Task: estimate the optB86b-vdW result for SrNiCu2 [R-3m].
Answer: average volume per atom 19 Å3/atom

Task: estimate the DFT (PBEsol) result for Au2In [I4/mcm].
Answer: average volume per atom 20 Å3/atom